Calculated properties

gaspéite (nickel(II) carbonate), (01-18) surface, top layer O, then NiCO by r2SCAN+U => vertical relaxation of surface oxygen (negative towards the centre of the slab) -0.10 Å